iron osmium oxide FeOsO4 (I4_1md) / r2SCAN+U / largest site-resolved magnetic moment 3.90 Bohr magnetons / spontaneous magnetization 0.00 T / energy gain of the FM state over the most stable alternative spin configuration -109.9 meV per magnetic atom